Computed values

- ilmenite-type ZnGeO3 in R-3, Bi substituting for Zn, 1 in 8: r²SCAN calculated maximum bandgap in the neighbourhood of the Fermi energy 2.445 eV, calculated highest occupied to lowest unoccupied eigenvalue gap 0.000 eV
- Co2PtNi in #139, neutral Pt vacancy, 36-atom cell, from the pure elements: r2SCAN+rVV10 (remark: doubtful: it includes the strain energy of another functional's geometry) defect formation energy 2.70 eV
- Rb3NbS2Te2 in #42: GGA-PBEsol ε(0) 8.1
- TlSbSe2 in #1, neutral Sb antisite on the Tl site (site 1 of 2), 32-atom cell, from the pure elements: GGA-PBEsol defect formation energy 1.34 eV
- Ti3WAl2 in #123, neutral He interstitial, 24-atom cell: r2SCAN+D3(BJ)-ATM density of states within about 0.4 eV of the Fermi energy 0.643 states/eV per atom
- Y2Sc3AlN6 in C2, neutral Y vacancy (site 1 of 2), 48-atom cell, from the pure elements: r²SCAN defect formation energy 8.80 eV
- Cu2SnTe3 in #8, Sn-site Se, 1 in 5: r²SCAN density of states within about 0.4 eV of the Fermi energy 0.335 states/eV per atom
- MoRu2Ni in #44: HSE (remark: doubtful: it includes the strain energy of another functional's geometry) formation energy 0.16 eV atom⁻¹
- CaPd4Ga6 in P-6m2, Au substituting for Pd (9-fold site), 1 in 12: GGA-PBEsol density of states within about 0.4 eV of the Fermi energy 0.347 states/eV per atom
- Pt9CuZn2 in #123, neutral Cu antisite on the Pt site (site 1 of 4), 48-atom cell: r²SCAN mean outward relaxation of the nearest neighbours around the defect -0.029 Å, max. displacement of host atoms 0.040 Å
- HfTi3C2N2 in R-3m, neutral Ti vacancy (next to 3 C and 3 N), 32-atom cell: r2SCAN+D3(BJ) density of states within about 0.4 eV of the Fermi energy 0.256 states/eV per atom
- NbPtCu, (11-20) thin film, about 9 Å thick, with Mn for the outermost Cu: r²SCAN WF 4.62 eV
- Cs2IrFCl5 in #107, (100)-oriented surface, 14.2 Å film: r²SCAN magnetic moment 0.11 μB/atom
- zirconium titanate (ZrTiO4) in #113, (100)-oriented surface, 4.7 Å film: HSE EA 3.56 eV
- Cu2C3S3 in P-1, Si substituting for C (site 3 of 3), 1 in 12: r²SCAN density of states within about 0.4 eV of the Fermi energy 0.218 states/eV per atom
- HgIn2PbI2Cl2 in #8: HSE calculated energy band gap 1.82 eV
- Ga4Al2PAs5 in R3, Bi substituting for As (site 2 of 3), 1 in 20: HSE calculated maximum bandgap in the neighbourhood of the Fermi energy 1.579 eV, calculated highest occupied to lowest unoccupied eigenvalue gap 1.579 eV
- Pd7Ag2 in #162, (10-11)-oriented surface, 10.6 Å film: HSE calculated energy band gap 0.00 eV
- zinc aluminum telluride (ZnAl2Te4) in #111, Al-site In, 1 in 8: r²SCAN substitutional energy 0.25 eV
- TiNi2Al5, (100) film, about 8 Å thick (on the ordered crystal's own axes): OFR2 density of states within about 0.2 eV of the Fermi energy 0.534 states/eV per atom
- NaLiZnTe2 in #156, (11-20)-oriented surface, 13.3 Å film: MS-B86bl ionization energy 4.85 eV
- NiPtSe4 in #1: PET-OMat-S (machine-learned potential) (remark: doubtful: it includes the strain energy of another functional's geometry) formation energy -0.32 eV atom⁻¹
- Ru4RhPt3 in #99, (110)-oriented surface, 5.7 Å film: HSE (remark: doubtful: it includes the strain energy of another functional's geometry) specific surface energy 2.83 J/m²
- Sr2Pd2Au2As2BiSb in #74: r2SCAN+SOC (remark: doubtful: it includes the strain energy of another functional's geometry) formation energy -0.65 eV atom⁻¹